Calculated properties

silver niobium chloride (AgNbCl$_6$) (C2/m) by r2SCAN+rVV10 => electron mass (at 2° from [101]) 1.3 m_e, electron mass (along [10−1]) 1.8 m_e, electron mass (along b) 7.2 m_e